* Ni₇PdSi₈ [Cm]: r²SCAN volume 12.3 Å³/atom
* Mg₃S₇SeZn₅ [P3m1]: PBE+D4 calculated smallest direct gap 1.727 eV
* S [P3₁21]: PBE shear modulus (Hill average) 4.09 GPa, Young's modulus (Hill average) 10.29 GPa, elastic constant C11 2.76 GPa, elastic constant C12 1.07 GPa, elastic constant C13 1.69 GPa; vs measured: S (Fddd): Young's modulus = 19.5 GPa; S (amorphous, glassy): shear modulus = 2.1 GPa (273 K)
* CsCl-type RuSi [Pm-3m], uniaxially strained by -4.5% along [001]: PET-MAD-S 1.6 (machine-learned potential) volume 12.1 Å³/atom
* C₃SiTaTi₇ [Cm], +1.5% shear deformation between [001] and [010]: PBE density of states within about 0.4 eV of the Fermi level 0.703 states/eV per atom, energy relative to the unstrained cell 0.162 meV/atom, shear stress 0.222 GPa
* InSbSe₃ [R3m], +1.5% biaxial strain parallel to (0001), zero out-of-plane strain: MACE-MPA-0+D3(BJ) (machine-learned potential) (remark: without LO-TO splitting) top optical phonon 210 cm-1
* MoPtS₂Te₂ [P3m1]: r2SCAN+rVV10 energy of formation -0.26 eV/atom
* O₈SiZr₃ [Pmmm]: r²SCAN mean electron mass 0.89 m_e